DFT results

the F-43m GaAs host with tin incorporated at 3.12% of the arsenic lattice positions (6.9×10²⁰ cm⁻³) (regularly spaced neutral dopants, constrained to the pristine r2SCAN cell, no SO coupling) was studied in HSE06 on r²SCAN geometries (remark: not checked against measurements), where its mean position of the Sn p level within the valence band, referenced to E$_{v}$ equals -0.89 eV, its bottom of the Sn p level in the valence band (above the valence band edge) equals -0.89 eV, its upper edge of the Sn p band in the valence band, relative to the VBM equals -0.89 eV, its percentage filling of the Sn-p level within the valence band equals 100 % and its share on Sn of the Sn p level in the valence band equals 25 %. A surface O atom (bonded to 3 Al; 1.3 Å below the adsorbate-free surface's top heavy atom) beside intact adsorbed PH3 on bare amorphous Al2O3 (coverage 0.90 per nm²) was studied in r²SCAN on r²SCAN+rVV10 geometries (remark: one small patch, and a learned potential made the glass), where its Bader effective charge of oxygen in the ground state equals -1.65 e and its Bader charge on O in the core-hole state, including the charge of the hole equals -0.93 e. Within HSE06 on r²SCAN geometries, the F-43m SiGe host with cadmium incorporated at 3.12% of the silicon lattice positions (7.3×10²⁰ cm⁻³) (neutral dopants arranged periodically in an ordered alloy, fixed undoped r2SCAN cell, without spin-orbit interaction) (remark: not checked against measurements; its carriers are neither clearly free nor bound) is found to have an energy of the L-point electron valley measured from the conduction-band edge, without doping of 0.427 eV and a doping shift ΔE$_{L}$ − ΔE$_{c}$ of the CB valley at L relative to the band edge of 0.020 eV. A F substitutional on Se (F$_\text{Se}$) in cubic zinc(II) selenide (+1 charge state, F displaced from the lattice site on relaxation, without phonon–carrier scattering) was studied in PBEsol (partly with r²SCAN force constants) + T-matrix and Boltzmann transport (remark: the same calculation in r2SCAN missed its lab check on dopants that give free carriers; the defect's scattering is probably a little low; rough, as a distortion around the defect is nearly unstable), where its defect concentration n$_{d}$ that lowers κ$_{L}$ by 10% at room temperature equals 4e+18 per cm³ and its defect concentration n$_{d}$ that lowers κ$_{L}$ by 50% at room temperature equals 7.8e+19 per cm³. The ligand transfer F* + Hhfac → hfac* + HF, which hands hfac to a top Sn atom (originally bonded to 5 O and 1 F) on fluorinated rutile SnO$_{2}$(110) (9.3 F/nm²) (lateral cell area of 1.29 nm²) was studied in RPBE//r²SCAN+rVV10 (remark: not checked against measurements; sensitive to the slab's thickness), where its adsorption energy of the reactant in the initial state, negative when bound equals 0.35 eV, its ΔE from separated reactants to adsorbed products, prior to desorption equals 1.52 eV and its ΔE$_{rxn}$ (separated reactants → separated products, lowest-energy surface configuration found) equals 1.44 eV. An N atom (in C7H11HfN; bonded to 2 C and Hf, and to Zr of the surface) of the adsorbed product of the step O-H* + O-Hf(C5H5)(NMe2)2* → (O)2Hf(C5H5)(NMe2)* + HNMe2 (earlier: HfCp(NMe2)3 binds at O-H and loses NMe2 as HNMe2) on hydroxyl-covered monoclinic ZrO$_{2}$(001) with a bridging OH density of 7.5 × 10¹⁴ cm⁻² (adsorbate coverage of 0.93 per nm²) was studied in r²SCAN+rVV10 (remark: the product may have lower forms), where its min. N-C bond distance equals 1.46 Å, its max. N-C bond distance equals 1.47 Å, its N–Hf bond length equals 2.23 Å, its distance from adsorbate N to the bonded surface Zr atom equals 2.45 Å and its height z (z = 0 at the top heavy atom of the adsorbate-free surface) equals 1.3 Å. Within PW6B95-D3(BJ)//ωB97X-D3(BJ) (ωB97X-V for some structures), the gas-phase insertion W(CH3)6 + SiCl2 → W(SiCl2CH3)(CH3)5 (remark: the same calculation in ωB97M-V missed its lab check on activation energies) is found to have an enthalpy of the singlet transition state relative to the separated reactants at 298 K of -16.1 kJ/mol. Within r²SCAN+rVV10, the band of the umbrella of CH3 bonded to Si (one mode per cell) at the reacting site after the step SiH3CH3(g) → SiH3* + CH3* (at the two atoms of one dimer (bare Si and bare Si)) on (001) face of silicon (2×1 structure, rest of the surface covered with H) (lateral cell size 2.4 nm²) (remark: not checked against measurements; the product may have lower forms) is found to have an integrated IR absorption intensity per cell, polarised along the surface normal of 5.5 km/mol. An O atom (neighbours Zn at 1.90 Å (which has 4 O), In at 2.13 Å (6 O), In at 2.17 Å (6 O), In at 2.40 Å (6 O)) in amorphous indium gallium zinc oxide with an atomic ratio of In:Ga:Zn = 5:1:6 (quenched sample no. 7, free of defects, convolved with a 1 eV broadening function, energies calibrated on the observed peak of ZnO) was studied in r²SCAN with a full core hole (remark: not checked against measurements; a learned potential made the glass), where its O K-edge XAS peak cross-section (1st of 3 peaks) equals 1.04 Mb, its absolute height of the 2nd of 3 peaks in the oxygen K-edge absorption spectrum equals 0.83 Mb and its photoabsorption cross-section σ at the 3rd of 3 O K-edge peaks equals 0.33 Mb. Within r²SCAN on r²SCAN+rVV10 geometries, a Mo atom (in F5Mo; bonded to 5 F, and to O of the surface) of reacted MoF6 (split into F5MoO (with O from the slab, on In) and F (on In)) on fluorinated bixbyite In2O3(111), with 3.4 bridging F per nm² (coverage 0.56 per nm²) (remark: other products may be lower) is found to have a Bader effective charge of molybdenum in the ground state of 3.03 e. Within harmonic transition-state theory on RPBE//rev-vdW-DF2, the surface reaction MoI$_{4}$* + SiCl$_{3}$* → MoI$_{3}$* + SiCl$_{3}$I* on the mixed Mo/Si-terminated (110) surface of tetragonal MoSi$_{2}$ is found to have a log10 of the forward rate constant in s⁻¹ at 200 °C, per site at unit coverages of 2.3, a log10 of the forward rate constant in s⁻¹ at 300 °C, per site at unit coverages of 4.1, a log10 of the forward rate constant in s⁻¹ at 400 °C, per site at unit coverages of 5.4 and a log10 of the backward rate constant in site⁻¹ s⁻¹ at 300 °C and unit coverages of 9.3. An O atom (neighbours Ga at 1.86 Å (which has 3 O), Ga at 1.89 Å (4 O), Ga at 1.93 Å (4 O); 3.22 Å from the defect) at an O vacancy with one H 3.0 Å away (charge 0; as a hydroxyl; the missing O was bonded to 1 In and 2 Ga; the metals nearest to the vacant site are Ga at 1.4 Å, In at 1.7 Å, Ga at 1.7 Å, Ga at 3.3 Å and Ga at 3.4 Å) in amorphous indium gallium zinc oxide with an atomic ratio of In:Ga:Zn = 1:4:1 was studied in r2SCAN meta-GGA (remark: not checked against measurements; a learned potential made the glass; it may ionize in a larger cell), where its isotropic hyperfine interaction constant of the ¹⁷O nucleus equals -120 MHz, its ¹⁷O hyperfine coupling A$_{xx}$ (smallest-magnitude principal value) equals -113 MHz, its principal value of A(¹⁷O) with the second-largest magnitude equals -114 MHz and its oxygen-17 principal hyperfine parameter A of largest magnitude equals -133 MHz.